With DFT-PBE, we obtain for α-MnS in Fm-3m a formation energy of -0.53 eV/atom. In experiments on it, the formation enthalpy is -213.8 kJ/mol (alabandite, 298.15 K).
With OFR2, we obtain for hexagonal Laves phase Al2Hf a formation energy of -0.48 eV/atom.